Simulation summary

Q: What does PBEsol give for KSnI2Br [P4/mmm]?
A: The density ρ is 3.824 g/cm³, the average nearest-neighbor distance is 3.199 Å, the length of lattice vector a is 6.125 Å, the lattice parameter c is 5.691 Å and the mean bond length between the Sn site and its 6 nearest neighbours is 2.990 Å.

Q: What does r2SCAN give for InBN2 [P-6m2]?
A: The density ρ is 5.455 g/cm³, the average nearest-neighbor distance is 1.948 Å, the length of lattice vector a is 3.374 Å, the lattice parameter c is 4.743 Å and the mean bond length between the B site and its 5 nearest neighbours is 2.117 Å.

Q: What does PBE give for CdSiO3 [Cm]?
A: The density ρ is 5.007 g/cm³, the average nearest-neighbor distance is 1.812 Å, the length of lattice vector a is 13.52 Å, the b lattice parameter is 2.807 Å, the lattice parameter c is 6.844 Å and the β (conventional cell) is 105.7 degrees.
Measurements on CdSiO3 (rhombic) find a density of 4.93 g/cm³.

Q: What does PBE give for AlO6Sc3 [R3]?
A: The density ρ is 3.881 g/cm³, the average nearest-neighbor distance is 1.991 Å, the length of lattice vector a is 5.231 Å, the lattice parameter c is 13.97 Å and the mean bond length between the Sc site and its 6 nearest neighbours is 2.137 Å.